DFT results

Compound; System; Theory; Remark; Result
reaction MoCp(CO)2(NO)* → MoCp(CO)(NO)* + CO* on Mo(110); -; RPBE//rev-vdW-DF2; it probably has a faster way to split; "activation barrier relative to the adsorbed reactant 0.59 eV; Ea,app (from the gas-phase reactant) -2.91 eV"
the reaction CH3N(C)CH2* → CH3N(C)CH* + H* on Rh(111); -; RPBE//rev-vdW-DF2; -; activation barrier relative to the adsorbed reactant 0.75 eV
OH* dissociation into H* and O* on I-covered Ru(0001) (5.9 I atoms nm⁻²); surface cell area 1.02 nm²; RPBE//rev-vdW-DF2; -; "activation barrier relative to the adsorbed reactant 1.37 eV; Ea,rev (from separately adsorbed products) 1.41 eV; transition-state energy relative to that on the clean surface, both referenced to the gas phase 0.76 eV"
dissociation step *cyclo[CH(SiH₂)CHCHCHCH] → *C5H5 + *SiH₂ on TiSi₂(021) (C49 phase, Si-terminated, axes a < c < b); -; rev-vdW-DF2; this method missed its lab check; activation barrier relative to the adsorbed reactant 0.65 eV